First-principles data

| crystal | symmetry | system | method | result |
|---|---|---|---|---|
| PtTaSe3Te | Cm, monoclinic | under biaxial strain of +1% in the (100) plane | r2SCAN+D3(BJ) | density of states within about 0.2 eV of the Fermi level 0.549 states/eV per atom; energy relative to the unstrained cell 1.751 meV/atom; mean in-plane stress, positive in tension 1.228 GPa |
| Ga2Zn2YLa | P-3m1, trigonal | - | HSE06 hybrid DFT | density of states within about 0.2 eV of the Fermi level 0.325 states/eV per atom |